Simulation summary

Compound & Space group & System & Functional & Result \\
\hline
MoO6TiZn(010) slab & Pbcn & slab: large & the study of adsorption in HSE06+D4 (starting from r2SCAN's structures) & OH adsorption energy (HSE06+D4) 2.31 eV \\
MoN2Y(111) slab & Pnma & - & r2SCAN & surface energy σ 2.1 J m⁻² \\